Calculated properties

According to DFT-r2SCAN, O at the coincidence interface of Al(111) with Ti-terminated TiN(111) (one solute atom per 0.90 nm², matched at 13:12 surface cells, rotated by 16.1°, TiN strained by -1.7% and -1.7%) (remark: not checked against measurements; an idealized interface, with no sites tried inside the TiN) has a segregation energy from an interstitial site in bulk Al (negative if bound) (most stable site) of -0.44 eV. According to DFT-r2SCAN, O segregated at the Σ5 (210)[001] symmetric tilt grain boundary in fcc Al (most stable interstitial site, one solute atom per 0.89 nm²) (remark: this method missed its lab check) has a segregation energy from an interstitial site in bulk Al (negative if bound) of -0.23 eV.